KAuBrCl2 in C2/m | r2SCAN+rVV10 | mean Bader charge (K) 0.88 e | mean Bader charge (Au) 0.51 e | mean Bader charge (Br) -0.47 e | mean Bader charge (Cl) -0.46 e
LiCaCeCl6 in P-31c | hybrid DFT (HSE06) | calculated band gap 4.81 eV
LaY2SnN in P4/mmm | DFT (r2SCAN) | absorption of a small sphere in water (400 to 700 nm) 16 μm²/μm³ | absorption of a small sphere in water (700 to 1350 nm) 9.1 μm²/μm³
TiPd4Al5 in P4/mmm | DFT (r2SCAN) | interband ε2 (3 eV) 8.2 | interband ε2 (5 eV) 6.1